## glassy InGaZnO₄, Zn atom (neighbours O at 1.87, 1.90, 1.96 and 2.32 Å; nearest metal Ga at 3.08 Å; 3.24 Å from the defect) at an O vacancy holding one H (charge 0; as H on metal; the missing O was bonded to 1 In, 1 Ga and 1 Zn; nearest metals Ga at 1.8 Å, Zn at 2.1 Å, In at 2.5 Å, Zn at 2.7 Å and Zn at 3.2 Å)
r2SCAN meta-GGA results
remark: a learned potential made the glass; it may ionize in a larger cell; this form is never the stable one in HSE06
local s spin magnetization inside the PAW sphere: 0.006 electrons
p contribution to the atom's net spin in its projector augmented-wave (PAW) sphere: 0.005 electrons
on-site d spin population (PAW sphere): 0.002 electrons

## unsupported 2-cation-layer Hf₀.₅Zr₀.₅O₂ (001) slab cleaved from the antipolar Pbca phase, Miller indices referred to a 10.0 × 5.2 × 5.1 Å cell, alternating Hf and Zr planes, clean surface
PBEsol on r²SCAN+rVV10 geometries results
remark: not checked against measurements; the film left that phase as it relaxed, and what it became depends on the search
surface excess energy per unit area relative to the parent crystal, averaged over both sides: 1.393 J/m^2
E − E(bulk monoclinic P21/c): 1182.2 meV per cation
magnitude of the vacuum-level offset between the two faces: 0.57 eV

## the gas-phase dissociation GaMe(NCO) → Ga(NCO) + CH3
PBE0-D3(BJ)//ωB97X-D3(BJ) results
remark: not checked against measurements
bond dissociation energy (BDE) at 0 K: 0.97 eV

## a-Al₂O₃ with OH coverage of 7.2 nm⁻², surface O atom (bonded to H and Al, and to Mo of the adsorbate; 0.5 Å below the adsorbate-free surface's top heavy atom) beside intact adsorbed MoOCl4, coverage 0.90 × 10¹⁴ cm⁻²
HSE06 ΔSCF on r²SCAN+rVV10 geometries results
remark: its lab check passed, but had no case like this; one small patch, and a learned potential made the glass; the surface is metastable, as it has a lower form
O 1s core-level binding energy (CLBE, from the surface's pre-adsorption vacuum level, aligned to one measured peak): 536.99 eV
O 1s BE shift from the substrate signal: 1.00 eV

## methyl-terminated OSG (SiCOH) with Me/Si ≈ 0.67 (Si₂₇C₁₈O₄₅H₅₄ cell), reaction Si-O + H2O → Si-OH + H-O of one molecule with one Si-O bond, for cleavage of one 1.61 Å bond selected for a low transition-state energy, where the attacked Si has 4 O neighbors and the departing O has 2 Si neighbors, with an Si–O–Si angle of 133°
rev-vdW-DF2 on r²SCAN+rVV10 geometries results
remark: not checked against measurements; the glass is a bond-switching model
reactant complex energy with respect to the isolated molecule and the empty glass: -0.11 eV

## rock-salt tin arsenide, structure optimized with r2SCAN
r2SCAN meta-GGA results
average carrier speed at the Fermi level: 15.2 ×10⁵ m/s

## reactant adduct in the vapor-phase ligand-exchange step WF₆ + Al(CH₃)₂Cl → WClF₅ + Al(CH₃)₂F, 2S+1 = 1
ωB97X-D3(BJ) results
r(W–F) of the scissile bond: 1.89 Å
Mayer bond index of the W-F bond that the reaction cleaves: 0.82
r(Al–Cl) of the scissile bond: 2.14 Å
Mayer bond index of the Al-Cl bond that the reaction cleaves: 1.06
separation of the tungsten and chlorine atoms between which the reaction forms a bond: 4.03 Å
W-Cl Mayer bond order (bond formed by the reaction): 0.04

## gas-phase DEA channel Al(SH)₃ + e⁻ → Al(SH)₂ + SH⁻
r²SCAN-D4//ωB97X-D3(BJ) results
remark: not checked against measurements
thermochemical onset at 0 K: 1.61 eV

## SiC (4H polytype, (0001) surface, each top Si singly H-terminated), etch step (*C)3SiH + H(g) → (*C)2SiH2 + *C• (H• breaking the Si-C back bond, from the Si side), simulation cell of 0.98 nm²
transition-state theory on rev-vdW-DF2//r²SCAN+rVV10 results
remark: r2SCAN+rVV10 missed its lab check on barriers; a lower path may exist; on the hexagonally stacked one of this polytype's two terraces; semilocal DFT tends to lower or remove radicals' barriers
log10 of the reaction rate per free site in s⁻¹ from the gas phase at 1 Torr and 25 °C: -2.1
log10 of the reaction rate per free site in s⁻¹ from the gas phase at 1 Torr and 250 °C: 0.9
log10 of the reaction rate per free site in s⁻¹ from the gas phase at 1 Torr and 600 °C: 2.4

## amorphous oxide with a metal composition of In:Ga:Zn = 1:3:6, O atom (bonded to 1 In, 1 Ga and 1 Zn; 2.90 Å from the defect) at an O vacancy (charge 0; the missing O was bonded to 1 Ga and 3 Zn; nearest metals Zn at 1.5 Å, Ga at 1.5 Å, Zn at 2.0 Å, Zn at 2.3 Å and Zn at 3.4 Å)
r2SCAN meta-GGA results
remark: such values missed their lab check; a learned potential made the glass
¹⁷O quadrupolar coupling constant C_Q: 5.67 MHz
η_Q: 0.46

## glassy Ga₂O₃, O atom (bonded to 2 Ga; 3.15 Å from the defect) at an O vacancy (charge 0; the missing O was bonded to 4 Ga; nearest metals Ga at 1.5 Å, Ga at 1.8 Å, Ga at 2.3 Å, Ga at 2.3 Å and Ga at 3.4 Å)
LAK on r²SCAN geometries results
remark: such values missed their lab check; a learned potential made the glass
¹⁷O quadrupolar coupling constant C_Q: -5.73 MHz

## e + FeCl₂(CO)₃ → CO + FeCl₂(CO)₂+ + 2e (dissociative ionization, gas phase)
r²SCAN-D4//ωB97X-D3(BJ) results
remark: not checked against measurements; a ground state's spin is unsure
thermochemical onset at 0 K: 8.93 eV

## Ruddlesden-Popper form of Ba₂TiO₄, (001) film, 0% epitaxial strain, I4/mmm phase, ideal RP cell axes, a ≤ b
DFT-LDA results
remark: the same calculation in r2SCAN+rVV10 missed its lab check; functionals disagree on whether it's polar; r2SCAN+rVV10 missed a lab check of how strain shifts anatase's soft mode
soft-mode frequency along the a axis: 71 cm⁻¹
polar soft-mode frequency ω_SM along b: 71 cm⁻¹
soft phonon frequency for polarization along c: 193 cm⁻¹
proportion of the ionic dielectric response along a arising from the soft phonon: 0.99
soft-mode fraction of the ionic dielectric constant along b: 0.99
Δε_soft/ε_ion along c: 0.50

## the gas-phase reaction Ti(C5Me5)(OMe)3 + HF → TiF(OMe)3 + C5Me5H
transition-state theory on ωB97M(2)//PBE0-D3(BJ) results
remark: not checked against measurements; the barrier from the reactants' complex may be much higher
log10 of the reaction frequency per molecule (s⁻¹) in 100 Pa of co-reactant at 200 °C: -6.8
log10 of the reaction frequency per molecule (s⁻¹) in 100 Pa of co-reactant at 300 °C: -5.2
log10 of the reaction frequency per molecule (s⁻¹) in 100 Pa of co-reactant at 400 °C: -4.0

## interstitial molecular O₂ in amorphous In-Ga-Zn-O with In:Ga:Zn of 2:1:3, average over sites adjacent to voids
HSE06 hybrid DFT results
remark: a learned potential made the glass; not checked against measurements, and a related check on crystals missed
transition level ε(0/2-) measured down from the CBM: 0.69 eV
transition level ε(0/-) measured down from the CBM: 0.76 eV
transition level ε(-/2-) measured down from the CBM: 0.62 eV

## SiH₂F(SiH₃) + H₂O₂ → SiH₂F(OSiH₃) + H₂O (in water), in pure water, 1 M undissociated molecules, continuum solvation only
LC-ωPBE-D3(BJ)/SMD//B3LYP-D4 results
remark: checked against only a few measurements
Gibbs free energy of reaction at 25 °C: -523.8 kJ mol⁻¹

## amorphous Si₃N₄ with surface densities of 4.3 NH₂ and 4.3 NH per nm², reaction Mo(C6H6)2 → Mo(C6H6)* + C6H6 at a full inhibitor layer of acetylacetone (enol) (bound by Hacac + NH2* → C5H7O2* + NH3; 3.4 per nm²), less one molecule per cell,, A = 1.16 nm² per cell
rev-vdW-DF2//r²SCAN+rVV10 results
remark: not checked against measurements; a structure isn't fully relaxed; its edge-sharing tetrahedra may be unusually reactive; one patch of a glass that a learned potential made; the slab has a lower form
ΔE, separated reactants → adsorbed products: 1.56 eV

## Si-terminated TiSi(210) (lattice parameters b < c < a) covered with atomic nitrogen, in-plane cell area 0.97 nm²
optB88-vdW//rev-vdW-DF2 results
remark: not checked against measurements; the surface itself rearranges
E_f per adsorbate at 10.3 nm⁻² (average, referenced to N₂(g)): -1.07 eV

## an adlayer of SiF on Ni/Si-terminated NiSi(111), 1.16 nm² cell
rev-vdW-DF2 results
Φ(θ = 0.9 nm⁻²): 5.15 eV
Bader net charge per adsorbed species (mean) at 0.9/nm²: -0.03 e
Φ(θ = 3.5 nm⁻²): 5.70 eV
Bader net charge per adsorbed species (mean) at 3.5/nm²: 0.01 e
Φ(θ = 6.9 nm⁻²): 6.20 eV
Bader net charge per adsorbed species (mean) at 6.9/nm²: 0.06 e

## wurtzite indium nitride, germanium on the indium site, direction-averaged, q = +1, n_def = 1e20 cm⁻³, carrier-phonon scattering not included
r²SCAN + T-matrix and Boltzmann transport results
remark: this method missed its lab check on dopants that give free carriers
lattice thermal conductivity κ_L at 300 K in the mass-only approximation for defect scattering: 89.7 W/(m·K)

## [Cu(NO₃)₂(H₂O)₄] in water, octahedral, doublet, ligand bound by 2 O; ligand, in any protonation state: nitrate
B3LYP-D4/C-PCM with no outer waters results
harmonic frequency of the highest-energy normal mode: 3838 cm⁻¹

## hydroxylated monoclinic HfO2(001), with 7.6 bridging OH per nm², band of the bend of OH bonded to two Hf (the 2nd highest in wavenumber of 3 such; one mode per cell) at the reacting site after the step O-H* + SiMe3(NMe2) → O-SiMe3* + HNMe2, 1.1 nm² cell
DFT (PBEsol) results
remark: not checked against measurements; the product may have lower forms
infrared intensity per cell for polarization perpendicular to the surface: 0.0 km/mol

## wurtzite AlN with In on 8.33% of the cation sites, (0001) film at +2% biaxial strain, one quasi-random Al44In4N48 cell
DFT-LDA results
remark: the same calculation in r2SCAN+rVV10 missed its lab check
optical dielectric constant normal to the c-axis: 4.73
ε_∞,∥: 4.90

## cubic diamond (carbon), substitutional yttrium
r2SCAN meta-GGA results
shortest Y–C separation, defect charge +2: 1.91 Å
distance of the Y atom from the lattice site, charge +2: 0.35 Å
shortest Y–C separation, defect charge +1: 1.89 Å
distance of the Y atom from the lattice site, charge +1: 0.42 Å
shortest Y–C separation, defect charge 0: 1.91 Å
distance of the Y atom from the lattice site, charge 0: 0.31 Å

## Ru(CH₂CHCHCH₂)(CO)₃* + O* → Ru(CH₂CHCHCH₂)(CO)₂* + CO₂* step on the (0001) surface of Ru
harmonic transition-state theory on optB88-vdW//rev-vdW-DF2 results
remark: the same calculation in rev-vdW-DF2 missed its lab check on barriers; the saddle is only one stage's, and another may be higher; DFT didn't follow the whole path
200 °C forward rate constant per site at unit coverages, log10(k/s⁻¹): -10.1
300 °C forward rate constant per site at unit coverages, log10(k/s⁻¹): -6.0
400 °C forward rate constant per site at unit coverages, log10(k/s⁻¹): -3.1
log10(k_rev/s⁻¹) at 300 °C, per site at unit coverages: 6.8

## adsorbed Ir cluster of size n = 6 on Ir(111), non-reacted adsorption configuration
RPBE results
remark: the same calculation in r2SCAN+rVV10 missed its lab check
energy of the heaped or upright form less the flat-lying form: 0.91 eV

## a free-standing (211) film of 5 cation layers cut from antipolar orthorhombic (Pbca) ZrO2, indexed on a 10.1 × 5.3 × 5.1 Å cell, in-plane lattice relaxed, with areas as cut, bare
r²SCAN+rVV10 results
remark: this method missed its lab check
percentage change from bulk in the separation of cation layers 1 and 2 (labelled from the surface inwards, mean of upper and lower faces): 1.5 %
percentage change from bulk in the separation of cation layers 2 and 3 (labelled from the surface inwards, mean of upper and lower faces): 1.2 %

## process e⁻ + Ni(O₂CH)₂ → Ni(O₂CH)⁻ + O₂CH (DEA, gas phase)
r²SCAN-D4//ωB97X-D3(BJ) results
remark: not checked against measurements; a ground state's spin is unsure
thermochemical onset at 0 K: 3.15 eV

## PdIn in Pm-3m, (001) top surface, current along [100], single crystal with fully diffuse surfaces
r²SCAN + a Boltzmann size-effect model results
remark: not checked against measurements; its bulk resistivity comes from a calculation that missed its lab check
resistivity of a 5 nm wide square wire at 295 K: 29.5 micro-ohm cm
resistivity of a 10 nm wide square wire at 295 K: 20.2 micro-ohm cm
resistivity of a 20 nm wide square wire at 295 K: 15.2 micro-ohm cm

## polar orthorhombic (Pca21) HfO2 with Zr on 25% of the cation sites, with the dopants filling adjacent cation planes in turn, normal to the polar phase's b axis, stress-free, Hf24Zr8O64 cell, uniform polarization reversal with oxygen crossing the cation planes, through Pbcm
HSE06 on r²SCAN+rVV10 geometries results
remark: not checked against measurements
ΔE_sw (switching barrier): 191.0 meV per formula unit

## wurtzite gallium nitride, zinc on the gallium site paired with a hydrogen interstitial defect, charge 0, C3v symmetry, local vibrational mode: the 3rd highest of 3, mostly of atoms other than the defect's H, in a phonon gap
r2SCAN meta-GGA results
remark: its lab check passed, but had no case like this
harm. freq.: 504 cm⁻¹
harmonic frequency with the defect's H replaced by D: 494 cm⁻¹
ν̃_harm (¹⁴N → ¹⁵N at an N 1.01 Å from the defect H): 492 cm⁻¹

## cleavage of chlorine from surface-bound SiClI₂, with SiI₂ and Cl both staying adsorbed, on tetragonal MoSi₂(112) terminated by silicon
optB88-vdW//rev-vdW-DF2 results
remark: not checked against measurements; a pose with a barely broken bond is lower
reaction energy relative to isolated adsorbed species, without coadsorbate interactions: -0.45 eV